Task: estimate the HSE06 hybrid DFT result for the (C(B)–Mg(B)) defect complex in hexagonal BN (at the measured lattice, charge +1, spin 1/2, about C1 symmetry, nucleus: N with 2 B at 1.40 to 1.41 Å and 1 Mg at 1.94 Å, 2.66 Å from the atom with the most spin).
Answer: principal component of A(¹⁴N) with the smallest absolute value 25.7 MHz, ¹⁴N HFC principal value A_ii (second largest in magnitude) 27.0 MHz, largest-magnitude principal value of the ¹⁴N hyperfine tensor 67.3 MHz and part of the ¹⁴N hyperfine constant a_iso due to core-electron spin polarization -13.3 MHz

Task: estimate the PBEsol ΔSCF on r2SCAN+rVV10 geometries result for a surface Hf atom (bonded to 6 O, and to Cl of the adsorbate; 1.4 Å below the adsorbate-free surface's top heavy atom; Hf-O 2.07 to 2.13 Å, Hf-adsorbate Cl 2.93 Å; one of 2 alike) beside the adsorbed product of the step SiCl3* → SiCl2* + Cl* (earlier: Si2Cl6 dissociates at its bond to SiCl3; SiCl3 = trichlorosilyl) on bare (-111) surface of monoclinic HfO₂ (areal coverage of 0.76 per square nanometer) (remark: its lab check passed, but had no case like this; its calibration, in a metal, may not carry over; the product may have lower forms; less sure for a transition metal in a compound).
Answer: Hf 4f7/2 binding energy (referenced to the vacuum level of the adsorbate-free surface, calibrated to one measured line) 21.31 eV

Task: estimate the r2SCAN ΔSCF result for a Zn atom (neighbours O at 1.94, 1.97, 2.01 and 2.03 Å; nearest metal Zn at 2.81 Å) in amorphous gallium zinc oxide with an atomic Ga:Zn ratio of 1:5 (defect-free, melt-quenched sample 5) (remark: not checked against measurements; a learned potential made the glass).
Answer: Zn 2p chemical shift in binding energy, referenced to the average of all Zn sites in the defect-free film 0.14 eV

Q: What does CCSD(T)//ωB97X-D3(BJ) give for the gas-phase protolysis GeHI3 + HI → GeI4 + H2 (remark: the same calculation in ωB97M-V missed its lab check on activation energies; its basis overbinds saddles with such heavy atoms, so the barrier is probably too low)?
A: The activation enthalpy at 298 K relative to the separated reactants on the singlet surface is 179.3 kJ mol⁻¹.

Q: What does HSE06 hybrid DFT give for H_i near the HfO₂/GaAs(001) interface with Ga termination (4.4 Å into the amorphous HfO2 from interface 2, the lower cation-terminated (001) face of GaAs against HfO2, bonded to 1 O at charge +1, bonded to 2 Hf at charge -1) (remark: one site in one model)?
A: The net spin magnetic moment in charge state -1 is 0.00 μ_B, the shortest interatomic distance from the H atom to a bonded neighbour, Hf, charge state -1 is 1.974 Å and the IAO charge on the hydrogen atom (q = -1) is -0.30 e.

Task: estimate the r2SCAN+rVV10//rev-vdW-DF2 result for the reaction AlF2I* → AlFI* + F* on Al-terminated Ni2Al3(10-11) (remark: this method puts whole depositions too far uphill).
Answer: reaction energy E_rxn, non-interacting separate adsorbates 0.46 eV

Q: What does r2SCAN ΔSCF give for a Hf atom (bonded to 6 O at 2.05 to 2.23 Å and 1 N at 2.17 Å; bonded to the added N; 2.7 Å into the monoclinic HfO2(001) from the electrode's outer plane) at interstitial N (1.4 Å outside the electrode's outer plane) in a stack of (001)-oriented monoclinic HfO₂ between two (111)-oriented TiN electrodes (remark: atoms' shifts narrowly missed their lab check; one small model of the interface; a final state screened by an electron from the metal, up to 1 eV under the poorly screened one; the oxide's binding energies are probably too high)?
A: The ΔE_B(Hf 4f) relative to HfF₄ vapor (solid referred to the Fermi level, vapor to the vacuum level) is -8.72 eV.

Q: What does r2SCAN meta-GGA give for an In atom (bonded to 5 O; 3.59 Å from the defect) at interstitial H (charge +1; as a hydroxyl; nearest metals Zn at 2.3 Å, In at 2.4 Å, In at 2.6 Å, In at 2.7 Å and In at 3.5 Å) in amorphous InGaZnO_x (In/Ga/Zn molar ratio 3/2/1) (remark: not checked against measurements; a learned potential made the glass; without the cell's charged background, about 0.2 eV higher per unit of positive charge; with the core hole its sign may differ)?
A: The initial-state indium 1s core-electron binding energy minus its mean value in the film without defects is 0.04 eV and the defect-induced initial-state shift in the In 1s binding energy of the same atom is 0.10 eV.

Task: estimate the HSE06 hybrid DFT result for the (Ca(Ga)–Mg(Ga)) defect complex in hexagonal GaN (charge -1, spin 1/2, about Cs symmetry, nucleus: Ga with 4 N at 1.93 to 1.94 Å, 1.93 Å from the atom with the most spin, mean of 2 alike) (remark: the isotropic part lacks core polarization).
Answer: principal value of A(⁶⁹Ga) closest to zero -99.1 MHz, ⁶⁹Ga principal hyperfine coupling constant (second largest in magnitude) -102 MHz and ⁶⁹Ga principal hyperfine coupling constant (largest in magnitude) -102 MHz

Q: What does PBEsol on rescaled r2SCAN geometries give for Ar trapped at a vacancy of Ti in TiSi2 (Fddd) (Ar next to 4 Ti and 10 Si, one Si atom moved from its own site to a site of Ti, including the vacancy's formation, Ar taken from Ar gas, removed Ti referred to the pure element) (remark: not checked against measurements)?
A: The heat of solution without zero-point correction is 9.37 eV and the E_sol incl. r2SCAN ZPE is 9.41 eV.

Task: estimate the r2SCAN meta-GGA result for the (Nᵢ–Vac(Al)) defect complex in ZrAl₃ (I4/mmm, No. 139) (vacancy on the 4d Al site, in a hole beside the vacant site, D023 structure) (remark: not checked against measurements).
Answer: formation energy above that of the most favorable N site, at the Al-rich extreme where the formation energy of a native defect falls to zero 2.27 eV, formation energy above that of the most favorable N site, at the Zr-rich extreme where the formation energy of a native defect falls to zero 0.53 eV and formation energy relative to the most stable N site, at the midpoint of the chemical potential range 1.00 eV

Task: estimate the HSE06 (partly with r2SCAN force constants) + T-matrix and Boltzmann transport result for the Feᵢ defect in wurtzite ZnO (q = +2, S = 4/2, without phonon–carrier scattering, orientational average) (remark: the same calculation in r2SCAN missed its lab check on dopants that give free carriers; the defect's scattering is probably a little low; leaves out scattering by the defect's spin or reorientation).
Answer: lattice heat conductivity for 1 × 10¹⁷ defects per cubic centimetre at 300 K 54.0 W m⁻¹ K⁻¹, lattice thermal conductivity (LTC) with 1 × 10^18 defects/cm^3 at T = 300 K 53.2 W m⁻¹ K⁻¹, 300 K lattice thermal conductivity at a defect density of 1E19 cm-3 47.4 W m⁻¹ K⁻¹, lattice thermal conductivity at 300 K for a defect concentration of 1 × 10²⁰ cm⁻³ 28.5 W m⁻¹ K⁻¹ and k_L (300 K, defect conc. 1e21 cm⁻³) 10.4 W m⁻¹ K⁻¹

Task: estimate the optB88-vdW//rev-vdW-DF2 result for PtCl2(CO)2 adsorbed on Si-terminated PtSi(011) (axes b < a < c) precovered with 3.8 N(CH3)2 per nm² (supercell area of 1.58 nm²) (remark: the same calculation in rev-vdW-DF2 missed its lab check on clean surfaces; an adsorbed state may be short-lived; it may split as it lands).
Answer: binding energy to the surface (negative if bound) -1.05 eV

Q: What does r2SCAN meta-GGA give for Ag at the (11-21)[1-100] symmetric tilt grain boundary in hcp Ru (taking the place of ruthenium atoms, 2.39 solute atoms per square nanometre)?
A: The closest Ag-Ru approach is 2.59 Å, the QTAIM (Bader) atomic charge of the Ag solute is -0.11 e and the grain boundary expansion relative to the clean boundary, measured along the boundary normal is 0.04 Å.

Q: What does BEEF-vdW on rev-vdW-DF2 geometries give for an ordered monolayer of the thiol C10H5F17S (R-SH → RS* + ½ H2, R = 1H,1H,2H,2H-perfluorodecyl) on bare CoSi2(111), ending in a Si-Co-Si trilayer (remark: this kind of calculation missed its lab check)?
A: The grafting density σ with minimum energy per molecule (σ = 2.34, 2.73 or 3.28) is 2.73 molecules/nm².

Task: estimate the r2SCAN+rVV10//rev-vdW-DF2 result for Al(CH₃)₂Cl on Al/Sc-terminated Al₃Sc(111) with 7.7 preadsorbed Br atoms/nm² (supercell area of 1.16 nm²) (remark: the same calculation in rev-vdW-DF2 missed its lab check on clean surfaces; an adsorbed state may be short-lived; it binds differently on the clean surface).
Answer: adsorption energy penalty vs. the clean surface (positive = weaker binding) 0.96 eV

Q: What does rev-vdW-DF2 give for the reaction EtCpH* → (EtCp)* + H* on Al-terminated NiAl(100) (EtCpH: 1-ethylcyclopentadiene)?
A: The carbon-hydrogen distance in the activated complex (bond being broken) is 1.66 Å, the transition-state imaginary-mode wavenumber with immobile slab atoms, sign dropped is 636 1/cm, the net Bader charge on the adsorbate in the activated complex is -1.54 e and the zero-point energy contribution to the forward activation barrier is -0.12 eV.

Q: What does HSE06 on r2SCAN+rVV10 geometries give for Hf₀.₅Zr₀.₅O₂ in the tetragonal P42/nmc phase with 12.5% yttrium and 6.25% tungsten substitution on the cation sublattice (zero stress, one Hf₁₃Zr₁₃Y₄W₂O₆₄ special quasirandom structure (SQS)) (remark: the same calculation in r2SCAN+rVV10 missed its lab check; the tetragonal cell is distorted, and is tetragonal only on average)?
A: The total energy difference with respect to the polar Pca2_1 polymorph is -14.9 meV per formula unit.

Q: What does transition-state theory on r2SCAN+rVV10 with PBEsol's prefactor give for Mg/V(110), single adatom at a close-packed step (remark: this method missed its lab check on barriers; the search for paths was incomplete; a saddle lies slightly off the traced path)?
A: The rate constant k(25 °C) per path for hops along the step's lower edge is 3.1e+09 s⁻¹, the rate constant k(100 °C) per path for hops along the step's lower edge is 1.2e+10 s⁻¹ and the rate constant k(250 °C) per path for hops along the step's lower edge is 5.5e+10 s⁻¹.

Q: What does r2SCAN+rVV10 give for SrTiO₃(001) (tetragonal, TiO₂-terminated), bare before adsorption of 9.9 HF per nm² (1.21 nm² supercell) (remark: a rebuilt layer, which a real surface needn't reach)?
A: The back-bond scission count per cell is 19.

Q: What does LAK on r2SCAN geometries give for an O atom (bonded to 1 In, 1 Ga and 2 Zn; 3.85 Å from the defect) at an O vacancy holding two H (charge +2; as one H on metal and a hydroxyl; the missing O was bonded to 4 In; nearest metals In at 2.2 Å, In at 2.2 Å, In at 2.5 Å, Zn at 3.0 Å and In at 3.1 Å) in amorphous InGaZnO_x (In/Ga/Zn molar ratio 2/1/3) (remark: such values missed their lab check; a learned potential made the glass; includes a lasting rearrangement of the glass)?
A: The C_Q (e²qQ/h) of ¹⁷O is -2.77 MHz.

Task: estimate the r2SCAN+rVV10 result for the etch step (*O)2(*SiCl)SiCl + Cl(g) → (*O)(*SiCl)SiCl2 + *O• (Cl• breaking the Si-O back bond, from the Si side; O inserted in two of its back bonds) on Si(100)-(2×1):Cl with one Cl on each dimer atom (1.18 nm² supercell) (remark: not checked against measurements; other bonds change too; without the halogen atom's spin-orbit coupling).
Answer: energy of the product relative to the separated reactants -2.03 eV

Task: estimate the r2SCAN on r2SCAN+rVV10 geometries result for an O atom (in MoO2; bonded to Mo) of the adsorbed product of the step MoO2Cl* → MoO2* + Cl* (earlier: MoO2Cl2 dissociates at its bond to Cl) on Ge(100)-p(2×2) (clean, buckled dimers) (areal coverage of 0.78 per square nanometer) (remark: the product may have lower forms; less sure, as electrons probably drifted into a level that the hole pulls down).
Answer: O Bader charge (core-hole state, incl. hole charge) -0.60 e and Bader electrons gained by the adsorbate upon core-hole creation (overestimates the charge transfer) 0.63

Q: What does harmonic transition-state theory on optB88-vdW//rev-vdW-DF2 give for the reaction Hf(N(CH3)2)Cp(NH)* → Hf(N(CH3)2)CpN* + H* on Hf/N-terminated HfN(100) (remark: the same calculation in rev-vdW-DF2 missed its lab check on barriers; the barrier may be too low, as DFT didn't follow the whole path)?
A: The log10(k_f/s⁻¹) at 200 °C is -2.7, the log10(k_f/s⁻¹) at 300 °C is 0.1, the log10(k_f/s⁻¹) at 400 °C is 2.0 and the log10 of the reverse rate constant in s⁻¹ at 300 °C, per site at unit coverages is 1.2.

Task: estimate the r2SCAN meta-GGA result for an O atom (bonded to 2 In and 1 Ga; 3.62 Å from the defect) at an O vacancy (charge 0; the missing O was bonded to 3 In and 1 Ga; nearest metals In at 1.7 Å, Ga at 2.1 Å, In at 2.3 Å, In at 2.4 Å and Ga at 3.0 Å) in amorphous indium gallium oxide with an atomic In:Ga ratio of 1:2 (remark: such values missed their lab check; a learned potential made the glass).
Answer: C_Q (e²qQ/h) of ¹⁷O 4.31 MHz and η_Q 0.33

Q: What does rev-vdW-DF2 give for the surface reaction MoBr₄* + SiH₃* → MoBr₃* + SiH₃Br* on the mixed Mo/Si-terminated (110) surface of tetragonal MoSi₂ (remark: this method puts whole depositions too far uphill)?
A: The reaction energy E_rxn, non-interacting separate adsorbates is 0.49 eV.

Task: estimate the HSE06 on r2SCAN geometries result for an In atom (bonded to 5 O at 2.11 to 2.21 Å) in amorphous InGaZnO_x (In/Ga/Zn molar ratio 1/3/6) (defect-free, melt-quenched sample 8) (remark: such values missed their lab check, which had only other elements; a learned potential made the glass).
Answer: ¹¹⁵In nuclear quadrupole coupling constant (C_Q) 230 MHz

Task: estimate the HSE06 hybrid DFT result for the (F(O)–Fe(Ga)) defect complex in monoclinic Ga₂O₃ (charge 0, spin 2, on the O site with 3 Ga at a mean 1.91 Å and the Ga site with 6 O at a mean 2.00 Å, about C1 symmetry, nucleus: Ga with 4 O at 1.82 to 1.87 Å, 3.3 Å from the atom with the most spin) (remark: the isotropic part lacks core polarization).
Answer: principal value of A(⁶⁹Ga) closest to zero 6.71 MHz, ⁶⁹Ga principal hyperfine coupling constant (second largest in magnitude) 7.25 MHz and ⁶⁹Ga principal hyperfine coupling constant (largest in magnitude) 8.82 MHz

Q: What does r2SCAN+rVV10 give for the reaction GaH(g) → GaH* (adsorption of a growth species) on InN (000-1) surface, 2×2, In adatoms, otherwise adsorbate-free (1.30 nm² supercell) (remark: not checked against measurements; a bond of the slab itself opens)?
A: The energy of the adsorbed system relative to the separated surface and adsorbate is -4.16 eV.

Q: What does r2SCAN meta-GGA give for an O atom (bonded to 3 In and 1 Zn; 2.14 Å from the defect) at an O vacancy (charge +2; the missing O was bonded to 3 In and 1 Zn; nearest metals In at 2.0 Å, Zn at 2.2 Å, In at 2.4 Å, In at 2.5 Å and In at 3.5 Å) in amorphous indium zinc oxide with an atomic In:Zn ratio of 1:1 (remark: not checked against measurements; a learned potential made the glass; without the cell's charged background, about 0.2 eV higher per unit of positive charge; with the core hole its sign may differ)?
A: The initial-state oxygen 1s core-electron binding energy minus its mean value in the film without defects is 0.17 eV and the defect-induced initial-state shift in the O 1s binding energy of the same atom is 0.12 eV.

Task: estimate the PBEsol on r2SCAN geometries result for vacancy-mediated migration of titanium in TaN (P-62m, No. 189) (substitutional on the Ta site, paired with V_Ta) (remark: the same calculation in r2SCAN missed its lab check; may not be converged with the cell's size).
Answer: activation energy of diffusion at a fixed vacancy concentration 4.11 eV

Task: estimate the G0W0@ωB97X-D3(BJ)//ωB97X-D3(BJ) result for gaseous ReO2(NMe2) (name: (dimethylamido)dioxorhenium) (remark: not checked against measurements).
Answer: binding energy of occupied level 19, counted from the highest, with levels of like energy grouped 29.2 eV